DFT results

We ran rev-vdW-DF2 on Al3AuY4 (space group P4/mmm) (remark: doubtful: it includes the strain energy of another functional's geometry) and found that its heat of formation is -0.57 eV per atom.
We ran SevenNet-0 (machine-learned potential) on Ti3AlO (space group Cmcm) and found that its heat of formation is -1.22 eV per atom.
When Ca2MgAsBi (space group Cmc21) is calculated with hybrid DFT (HSE06), the heat of formation is -1.02 eV per atom.
We ran MACE-MPA-0 (machine-learned potential) on ordered ScTa0.5Nb0.5O4 (space group Immm) and found that its heat of formation is -3.23 eV per atom.
When Ni7Mo6 (space group R-3m) is calculated with PET-OMat-S (machine-learned potential), the heat of formation is -0.04 eV per atom.
We ran DFT (r2SCAN) on Ag2InGa2Sn3 (space group C222) and found that its heat of formation is 0.18 eV per atom.
When Zr2Ge (space group P-62m) is calculated with DFT (r2SCAN), the heat of formation is -0.79 eV per atom.
We ran optPBE-vdW on Cs4NiO4 (space group C2/m) (remark: doubtful: it includes the strain energy of another functional's geometry) and found that its heat of formation is -1.24 eV per atom.
When CoCu2SiO5 (space group C2/m) is calculated with DFT (PBEsol) (remark: doubtful), the heat of formation is -1.30 eV per atom.
We ran DFT (LDA) on Ir2Y3Mg (space group P4/mmm) (remark: doubtful: it includes the strain energy of another functional's geometry) and found that its heat of formation is -0.57 eV per atom.
We ran DFT (r2SCAN) on V2Te3 (space group R-3) (remark: not the ground state) and found that its heat of formation is -0.55 eV per atom.
When Nb3Ti3Ge2Si (space group P-62m) is calculated with PET-OMAD-S (machine-learned potential), the heat of formation is -0.67 eV per atom.